Computed values

- reaction Ru(EtCp)2* → Ru(cyclo[C(CHCH3)CHCHCHCH])(EtCp)* + H* on Ru(0001) precovered with 5.0 H per nm², surface cell area 1.59 nm²: harmonic transition-state theory on rev-vdW-DF2 (remark: this method missed its lab check on clean surfaces' barriers; the search may have missed a lower arrangement of the layer; any barrier to entering the layer is left out; may be too fast, as any rise to the separated fragments isn't counted) log10 of the reactive sticking probability at 300 °C, assuming no blocking by the layer 0.0
- surface reaction Si2H6(ads) → 2 SiH3(ads) on Mo(110) with (CH3)3CN preadsorbed at a coverage of 2.9 nm⁻², surface cell area 1.75 nm²: harmonic transition-state theory on RPBE//rev-vdW-DF2 (remark: the path may rise further; any barrier to entering the layer is left out; only an estimate, as no saddle converged) log10 of the reactive sticking probability at 300 °C, assuming no blocking by the layer -13.8